According to r²SCAN+rVV10, Mg₄NiZn₃ in P4/mmm has a cell volume per atom of 16 Å³/atom.
At the MACE-MPA-0 (machine-learned potential) level, ordered Mg₀.₅Cd₀.₅O in R3m (remark: without LO-TO splitting) shows a top zone-centre optical mode of 532 cm-1.